InScY [P4/nmm] / PBEsol / bulk resistivity at room temperature 151 μΩ·cm